Nb3Pd2 [I4/mmm] by HSE06 hybrid DFT -> electronic DOS in a window of about ±0.2 eV centered on the Fermi energy 0.632 states/eV per atom
MnCu2In(110) [Fm-3m], thickness t = 8.6 Å by PBEsol+SOC -> electronic DOS in a window of about ±0.2 eV centered on the Fermi energy 0.519 states/eV per atom, largest atomic spin magnetic moment 3.986 μ_B, magnitude of the largest atomic orbital magnetic moment 0.012 μ_B